BST 50/50 (BaSrTi2O6) [No. 8] by PBEsol -> mean interatomic distance between titanium and its 6 nearest neighbouring atoms 1.972 Å
NaLiTi2O4 [C2/m] by PBE -> mean interatomic distance between titanium and its 6 nearest neighbouring atoms 2.073 Å
C2 Hf2 N4 Ti3 Zr1 [No. 38] by PBE -> mean interatomic distance between titanium and its 6 nearest neighbouring atoms 2.220 Å
Zr5TiV2C4N4 [P2/m] by PBE -> mean interatomic distance between titanium and its 6 nearest neighbouring atoms 2.204 Å, mean interatomic distance between zirconium and its 6 nearest neighbouring atoms 2.286 Å